With LDA+SOC, we obtain for Al2AsSb in P3m1 (remark: doubtful: the gap is so narrow that the bands may be crossed or inverted) a computed band gap of 0.12 eV.
Calculations on rock-salt silicon carbide in Fm-3m, No. 225 with DFT-PBE (remark: doubtful: it includes the strain energy of another functional's geometry) yield a formation energy of 0.47 eV per atom. Measurements on SiC (3C, F-43m) find a formation enthalpy of -62.7 kJ/mol (298 K).